Crystal	Space group	System	Functional	Net magnetic moment [μB per atom]
Ba2ZrVO6	P4/mmm	-	rSCAN	0.1
ScBiFe2O6	R3	spins ferromagnetic	AM05	0.6